Simulation summary

PBEsol on r²SCAN geometries gives Ag impurity in Os in P6_3/mmc (remark: the same calculation in r2SCAN missed its lab check on differences between solutes) an activation energy for vacancy-mediated diffusion at equilibrium, referenced to the most stable site of 6.16 eV.